With DFT-r2SCAN, we obtain for TlGa4AlP6 (P3m1) (remark: doubtful) a static permittivity of 12.
Calculations on AgBC4P3N (R3m) with PBEsol+D3(BJ) (remark: doubtful: it includes the strain energy of another functional's geometry) yield an energy of mixing from AgBC4N4 and AgBC4P4 in the P-43m structure of -25.59 meV/atom.
Calculations on Nb2WAl3 (R-3m) with DFT-r2SCAN yield a resistivity from phonons at 300 K (in the basal plane) of 73.31 μΩ cm, a resistivity from phonons at 300 K (along c) of 46.91 μΩ cm, an electron-phonon coupling constant λ of 0.846 and an electrons' mean free path at 300 K of 2.623 nm.
With DFT-PBEsol, we obtain for HfHgTe2 (P3m1) a density of states within about 0.2 eV of the Fermi level of 0.234 states/eV per atom, a mean Fermi velocity of 5.218 10⁵ m/s, an elastic constant C11 of 48.36 GPa, an elastic constant C12 of 9.82 GPa, an elastic constant C13 of 6.19 GPa and an elastic constant C33 of 25.22 GPa.